Calculated properties

Task: estimate the r2SCAN+U result for MnSn(PO4)2 [#11].
Answer: elastic shear modulus 38.5 GPa, E-modulus 89.3 GPa, Poisson's coefficient ν 0.16, mass density 4.07 g/cm^3, bulk modulus 43.2 GPa and universal anisotropy 0.50